Computed values

Task: estimate the DFT (r2SCAN) result for AlCsTe₂ (space group C2/c).
Answer: Debye characteristic temperature from elastic data 113.5 K

Task: estimate the DFT (r2SCAN) result for NbTaO₅ (space group Cm) (remark: doubtful: it relaxed to a cell whose proportions differ from the given one's by over 8%).
Answer: Debye characteristic temperature from elastic data 289.6 K

Task: estimate the GAM result for Bi₂Au₂AgK₂Fr (space group C2/m).
Answer: Debye characteristic temperature from elastic data 103.0 K

Q: What does DFT (r2SCAN) give for Hg₂Mg₂SeS₃ (space group Pm)?
A: The Debye characteristic temperature from elastic data is 208.4 K.

Task: estimate the DFT (r2SCAN) result for ordered GaP₀.₅Sb₀.₅ (space group Pmn2₁).
Answer: Debye characteristic temperature from elastic data 333.7 K

Task: estimate the DFT-PBEsol result for SrPtAl2 (space group R-3m).
Answer: Debye characteristic temperature from elastic data 285.8 K

Q: What does hybrid DFT (HSE06) give for Co4P4Te3Se (space group Pc)?
A: The Debye characteristic temperature from elastic data is 500.7 K.

Q: What does MACE-MPA-0 (machine-learned potential) give for SbAsN2O2 (space group P1)?
A: The Debye characteristic temperature from elastic data is 205.1 K.